Computed values

formula; symmetry; theory; result
MgCd₂S₃; Cmc2₁; r²SCAN shifted to the HSE06 gap; "refractive index na at 589 nm 2.26; index of refraction along b at a wavelength of 589 nm 2.27; refractive index nc at 589 nm 2.27"
C10H13BiCl2O2; P-1; r²SCAN+rVV10 shifted to the HSE06 gap; "refractive index for 589 nm light polarised at an angle of 43° to the a-axis 1.79; real part of the refractive index at 589 nm with the electric field 53° off the b axis 1.90; RI at 589 nm (38° from the c axis) 1.91"
Fr2NaAsO4; P21/m; r²SCAN shifted to the HSE06 gap; "index of refraction along b at a wavelength of 589 nm 1.73; refractive index for 589 nm light polarised at an angle of 37° to the a-axis 1.74; RI at 589 nm (34° from the c axis) 1.75"
LaCuO3; P4/mbm; r²SCAN shifted to the HSE06 gap; "refractive index at 589 nm (E ⊥ c) 5.03; refractive index nc at 589 nm 5.57"